compound; symmetry; system; lab value; method; result
tellurium; P3_121; (0001)-oriented surface, 6.0 Å film; Te (hexagonal, P3121): electron affinity = 4.44 eV; DFT (r2SCAN); electron affinity χ 5.55 eV
ordered W0.5Mo0.5Rh; Pmm2; -; -; r2SCAN+rVV10+SOC; average DOS within approximately ±0.4 eV of the Fermi level 0.744 states/eV per atom
Pt2AgB; P21/m; -; -; hybrid DFT (HSE06); average DOS within approximately ±0.2 eV of the Fermi level 0.182 states/eV per atom
Ti3MoN2; C2/m; (110)-oriented surface, 11.3 Å film; -; DFT (PBEsol); surface energy per unit area 2.75 J m⁻²